When Rb$_{2}$GeCl$_{4}$ (space group C2/m) is calculated with HSE06, the enthalpy of formation is -1.50 eV/atom. We ran HSE06@PBE on a two-dimensional structure of In$_{3}$GaTe$_{4}$ (uniaxial strain ε$_{xx}$ = +0.75%, x ∥ shortest lattice vector) and found that its electron affinity is 3.84 eV. We ran r²SCAN on BeAs$_{2}$ (space group C2/c) and found that its calculated E$_{g}$^dir is 0.622 eV. When HfSe2 (space group P63/mmc) is calculated with rev-vdW-DF2, the mean density of states in a window of roughly ±0.2 eV centred on E$_{F}$ is 0.177 states/eV per atom, the Voigt–Reuss–Hill shear modulus is 17.54 GPa, the VRH-averaged elastic modulus E is 45.47 GPa, the E − E(Pnma) is -22.91 meV/atom and the Voigt-Reuss-Hill Poisson ratio ν$_{VRH}$ is 0.296. When Ti$_{2}$TaCu$_{6}$ (space group P6/mmm) (pressure: 1.5 GPa) is calculated with r²SCAN, the relative volume change is -0.901 %. We ran rev-vdW-DF2 on NbWCN (space group Pm) (-1% biaxial strain in the (001) plane) and found that its calculated electronic band gap is 0.00 eV. When Mg$_{2}$Cd$_{5}$Te$_{7}$ (space group R3m) ((0001) in-plane biaxial strain of +2.25%, no out-of-plane cell relaxation) is calculated with r²SCAN, the conduction-band effective mass is 0.11 mₑ. When Rh$_{3}$CuAl$_{4}$ (space group P4/mmm) is calculated with SevenNet-0 (machine-learned potential), the volume per atom is 13.5 A^3/atom.